Calculated properties

1. (105)-oriented tetragonal BiGa2Sc5 surface (space group I4/mcm): r2SCAN surface energy 1.16 J/m2
2. cubic Fe2Mn3Ge3O12 (space group Ia-3d): r²SCAN+U largest atomic moment 4.41 μB, magnetisation 0.26 T, lead of parallel spins over the best other order -13 meV per magnetic atom
3. Ba5Si8O21 (space group C2/c): r2SCAN net magnetic moment 0.00 μB/atom
4. (311)-oriented copper surface: PBEsol surface energy 1.94 J/m2; vs measured: Cu (Fm-3m): mean surface energy = 1.65 J/m²